DFT results

| Formula | Method | Remark | Reaction threshold energy from thermochemistry at 0 K [eV] |
|---|---|---|---|
| dissociative electron capture by gaseous CuBr2 to give CuBr⁻ and atomic bromine | r²SCAN-D4//ωB97X-D3(BJ) | not checked against measurements; the double hybrid and the other functionals disagree | 1.21 |
| gas-phase ion-pair formation e⁻ + ZrCp(NH2) → ZrCp⁺ + NH2⁻ + e⁻ | r²SCAN-D4//ωB97X-D3(BJ) | not checked against measurements | 9.18 |
| dissociative electron ionisation of an isolated CH2BrI molecule into CH2Br⁺, atomic iodine and 2 outgoing electrons | B2GP-PLYP-D3(BJ)//ωB97X-D3(BJ) | this method's mean absolute error is over its lab check's limit | 10.67 |
| gas-phase electron-impact dissociative ionization e + Rh(SiH3)(CO)2 → Rh(SiH3)(CO)⁺ + CO + 2e | B2GP-PLYP-D3(BJ)//ωB97X-D3(BJ) | not checked against measurements | 9.61 |